ωB97M-V//ωB97X-D3(BJ) predicts that the gas-phase dissociative electron attachment e⁻ + POBr3 → PBr3 + O⁻ (remark: not checked against measurements) has a thermochemical threshold at 0 K of 3.57 eV.